Calculated properties

alpha-gallium mononitride, Hg substituting for Ga, charge +1, spin 1, about Cs symmetry, nucleus: N with 3 Ga at 1.91 to 1.95 Å and 1 Hg at 2.12 Å, 3.57 Å from the atom with the most spin, mean of 2 alike by HSE06 → ¹⁴N Fermi contact hyperfine constant 1.87 MHz, ¹⁴N anisotropic hyperfine constant b (A∥ = a + 2b) 3.54 MHz, ¹⁴N NQCC 1.58 MHz, η<sub>Q</sub> 0.20, spin density integrated over the atom's Voronoi cell 0.163 electrons, s contribution to the site's PAW-sphere spin magnetisation 0.004 electrons
wurtzite aluminium nitride [P6<sub>3</sub>mc], complex of Li substituting for Al and Sc substituting for Al, charge -1, spin 1/2, about Cs symmetry, nucleus: N with 4 Al at 1.89 to 1.91 Å, 2.89 Å from the atom with the most spin, mean of 2 alike by PBEsol on HSE06 geometries → ¹⁴N Fermi contact hyperfine constant 2.46 MHz, ¹⁴N anisotropic hyperfine constant b (A∥ = a + 2b) 2.35 MHz, ¹⁴N NQCC -0.13 MHz, spin density integrated over the atom's Voronoi cell 0.044 electrons
beta-trisilicon tetranitride [P6<sub>3</sub>/m], Os substituting for Si, charge +1, spin 1/2, about Cs symmetry, nucleus: N with 2 Si at 1.73 to 1.75 Å and 1 Os at 1.88 Å, 1.88 Å from the atom with the most spin, mean of 2 alike by HSE06 → ¹⁴N Fermi contact hyperfine constant 4.39 MHz, ¹⁴N anisotropic hyperfine constant b (A∥ = a + 2b) 8.74 MHz, spin density integrated over the atom's Voronoi cell 0.156 electrons, s contribution to the site's PAW-sphere spin magnetisation 0.003 electrons, p-projected spin magnetization within the atom's PAW sphere 0.100 electrons
c-boron nitride, complex of the B vacancy and a H interstitial, charge 0, spin 1, about C3v symmetry, nucleus: N with 1 H at 1.02 Å and 3 B at 1.55 Å, 2.76 Å from the atom with the most spin by HSE06 → ¹⁴N Fermi contact hyperfine constant -3.31 MHz, ¹⁴N anisotropic hyperfine constant b (A∥ = a + 2b) -0.28 MHz, ¹⁴N NQCC 0.21 MHz, η<sub>Q</sub> 0.00, spin density integrated over the atom's Voronoi cell 0.000 electrons, s contribution to the site's PAW-sphere spin magnetisation -0.002 electrons